1. interstitial oxygen near the interface between amorphous HfO₂ and the underlying amorphous SiO₂, a-HfO₂, 1.3 Å from interface 1, bonding 3 Hf (charge +1) / 1 Hf + 1 Si (charge -2): TASK (remark: one site in one model; shallow levels aren't counted; includes a wider rearrangement of the stack; the defect moves or rebonds away from this site; its depth differs with its charge) energetically favored charge state with the Fermi level at the top of the valence band of amorphous HfO₂ 0.00 e, equilibrium charge state at E_F = E_C in a-HfO₂ -2 e